Formula, Space group, Case, Functional, Defect formation enthalpy ΔH_f [eV]
SmAlGe2O7, P21/c, "neutral vacant O site (VO), under oxygen-rich conditions", hybrid DFT (HSE06), 3.35
Hf2GaN, P63/mmc, "neutral vacant N site (VN), under nitrogen-rich conditions", DFT (r2SCAN), 4.60